Q: What does r2SCAN+rVV10 give for tetragonal Ge1 O4 Ti1 (P4̄2₁m)?
A: The compression modulus is 249 GPa.

Q: What does r2SCAN+rVV10 give for tetragonal Ga1 Se1 Zr1 (P4/nmm)?
A: The compression modulus is 111 GPa.

Q: What does r2SCAN give for tetragonal Pd2 Sb1 Tb5 (I4/mcm)?
A: The compression modulus is 70 GPa.

Q: What does r2SCAN+rVV10 give for hexagonal Ca3 Ga1 N3 (P6₃/m)?
A: The compression modulus is 90 GPa.

Q: What does r2SCAN give for cubic Ga1 Si64 (P4̄3m)?
A: The compression modulus is 95 GPa.

Task: estimate the r2SCAN result for triclinic cadmium pyroborate (P1̄).
Answer: compression modulus 110 GPa

Task: estimate the r2SCAN result for tetragonal Co4 Fe1 Ni8 (I4/m).
Answer: compression modulus 218 GPa

Task: estimate the r2SCAN+rVV10 result for tetradymite-type Hf₂PTe₂ (R3̄m).
Answer: compression modulus 45 GPa

Q: What does PBEsol give for tetragonal Fe1 Sb2 Ti4 (I4/mcm)?
A: The compression modulus is 98 GPa.

Q: What does r2SCAN+rVV10 give for Ag2ZnSnTe4 (I-4)?
A: The compression modulus is 47 GPa.

Q: What does r2SCAN+rVV10 give for monoclinic As1 Mn1 Se3 (C2/m)?
A: The compression modulus is 29 GPa.

Q: What does r2SCAN give for hexagonal Cd3 Sc1 (P6₃/mmc)?
A: The compression modulus is 70 GPa.

Q: What does r2SCAN give for hexagonal Ca2 Rh12 Sb7 (P6̄)?
A: The compression modulus is 148 GPa.

Q: What does r2SCAN give for orthorhombic nickel(II) selenate (Cmcm)?
A: The compression modulus is 86 GPa.

Task: estimate the r2SCAN result for tetragonal Ag1 Al1 Pd2 (P4/mmm).
Answer: compression modulus 147 GPa

Q: What does r2SCAN give for trigonal Al2 Ge2 Sr1 (P3̄m1)?
A: The compression modulus is 61 GPa.